Computed values

Compound & System & Method & Remark & Shortest pseudocubic lattice parameter [Å] & Intermediate pseudocubic lattice parameter [Å] & Longest pseudocubic lattice parameter [Å] \\
\hline
P21/c-phase ZrO$_{2}$ with 3.12% of the cation sites taken by Sc and 1.56% of the anion sites taken by H & zero pressure, one Zr$_{31}$ScO$_{63}$H SQS & r2SCAN+rVV10 & not checked against measurements & 5.133 & 5.220 & 5.298 \\